DFT results

L10 NiCu, -2.4% isotropic strain within the (001) plane; GGA-PBEsol; average Fermi velocity 3.143 10⁵ m/s; energy difference ΔE with respect to the unstrained lattice 8.748 meV per atom; mean in-plane stress (negative in compression) -5.885 GPa
Pd$_{2}$IrPtGe$_{4}$ (Pm); MACE-MPA-0 (machine-learned potential); ΔH$_{f}$ -0.44 eV per atom
HfTi$_{2}$SiO$_{8}$ (C2/m), -1% isotropic strain within the (001) plane; MACE-MPA-0 (machine-learned potential); volume per atom 10.3 A^3/atom
GaAlAs2 (Cm), +1.6% biaxial strain in the (100) plane, other dimensions held; PET-MAD-S 1.6 (machine-learned potential); energy difference ΔE with respect to the unstrained lattice 6.097 meV per atom; mean in-plane stress (negative in compression) 2.572 GPa
Cr3Si-type Mo$_{3}$Pt; DFT-LDA (remark: doubtful: it includes the strain energy of another functional's geometry); ΔH$_{f}$ -0.13 eV per atom
AlBNAs (P$\bar{6}$m2), -0.5% isotropic strain within the (0001) plane; SCAN; direction-averaged hole mass m$_{h}$ (harmonic mean) 0.236 m₀
InScO$_{3}$ (R3c); SCAN; direction-averaged hole mass m$_{h}$ (harmonic mean) 1.931 m₀
MnFePd$_{3}$Ni$_{3}$ (Pmmm), +1.6% axial strain in the [010] direction; r²SCAN; a 3.663 angstrom; lattice parameter b 3.797 angstrom; lattice constant c 7.451 angstrom; crystal density 9.713 g cm⁻³; average nearest-neighbor distance 2.553 angstrom; shortest Mn nearest-neighbour distance 2.638 angstrom
Sb2SSeTe (R3m), -0.75% biaxial strain in the (0001) plane; PBE0 (remark: doubtful: the step to a band edge, which was taken from another method's bands, may not hold here); theoretical band-gap energy 0.86 eV
Hf$_{2}$ZrGeO$_{8}$ (P$\bar{4}$m2); HSE; theoretical band-gap energy 2.31 eV
Fe$_{2}$CoPdNi$_{4}$ (Pmmm); GGA-PBEsol; net magnetic moment μ 1.29 μB/atom
Sn2PtSe6 (P-3m1), -1.2% uniaxial strain along [11-20]; PBE+D3(BJ); avg. transverse strain ε$_{T}$ 0.450 %
MnCoNi$_{6}$ (P4/mmm), +0.8% isotropic strain within the (001) plane; GGA-PBEsol; DOS within ~0.2 eV of E$_{F}$ 1.192 states/eV per atom; spin polarization around the Fermi energy -61.39 %; max. atomic spin moment m$_{s}$ 3.245 μB; energy difference ΔE with respect to the unstrained lattice 1.081 meV per atom; mean in-plane stress (negative in compression) 2.057 GPa
SiGe (R$\bar{3}$m), +2% isotropic strain within the (10$\bar{1}$0) plane; DFT-LDA; volume per atom 21.5 A^3/atom
cubic LaAlO$_{3}$ (Pm$\bar{3}$m), +1.5% isotropic strain within the (110) plane; GW (G0W0 from PBEsol); theoretical band-gap energy 4.73 eV; vs measured: unstrained LaAlO3 (perovskite, R-3c): band gap 5.6 eV
rock salt RbCl, at 1.5 GPa; r²SCAN; a 6.451 angstrom; crystal density 2.991 g cm⁻³; average nearest-neighbor distance 3.226 angstrom; shortest Cl nearest-neighbour distance 3.226 angstrom; maximum first-shell Cl–neighbour separation r$_{max}$ 3.226 angstrom; relative volume variation -7.074 %; vs measured: RbCl (NaCl type, Fm-3m) at ambient pressure: a = 6.591 Å, density 2.76 g/cm³